Calculated properties

compound, symmetry, theory, remark, result
CsScSe2, P-3m1, GGA-PBEsol, -, hole effective mass (harmonic mean over directions) 0.368 m₀; G_Hill 24.11 GPa; E_Hill 60.67 GPa; elastic modulus C11 71.57 GPa; elastic modulus C12 23.82 GPa
Zr₃S₅Te, P31m, r2SCAN+rVV10, -, hole effective mass (harmonic mean over directions) 0.728 m₀; max. Γ phonon freq. (computed cell) 318.2 1/cm
Na3Li3H4At2, C222, EV93, -, hole effective mass (harmonic mean over directions) 0.848 m₀
Ag₂MgSiTe₄, I4̄2m, GGA-PBEsol, -, hole effective mass (harmonic mean over directions) 0.197 m₀; G_Hill 13.90 GPa; E_Hill 37.91 GPa; elastic modulus C11 58.85 GPa; elastic modulus C12 41.57 GPa
CaY2TiO6, R3, r2SCAN+D3(BJ)-ATM, doubtful, hole effective mass (harmonic mean over directions) 2.495 m₀
Pb₃CdSe₂Te₂, R3m, DFT-LDA, -, hole effective mass (harmonic mean over directions) 0.253 m₀
La₃LuS₄F₄, Imm2, r2SCAN meta-GGA, -, hole effective mass (harmonic mean over directions) 0.562 m₀; max. Γ phonon freq. (computed cell) 394.3 1/cm; LaSF–LuSF mixing energy (P63/mmc endmembers as reference) 23.32 meV atom⁻¹
Cu₂ZnIn₂Se₃S₂, Cm, r2SCAN+D3(BJ)-ATM, -, hole effective mass (harmonic mean over directions) 0.270 m₀; Cu₂ZnIn₂S₅–Cu₂ZnIn₂Se₅ mixing energy (Cm endmembers as reference) 1.307 meV atom⁻¹
MgLu2TiO6, R-3, HLE16, -, hole effective mass (harmonic mean over directions) 1.142 m₀
ordered Na₀.₅Li₁.₅BeTeS, Cm, optPBE-vdW, doubtful, hole effective mass (harmonic mean over directions) 0.582 m₀
Pb₃HgTe₄, Pm, DFT-LDA, -, hole effective mass (harmonic mean over directions) 0.332 m₀
Cu₂CdSiS₂Te₂, Fmm2, DFT-LDA, doubtful: the gap is so narrow that the bands may be inverted, hole effective mass (harmonic mean over directions) 0.429 m₀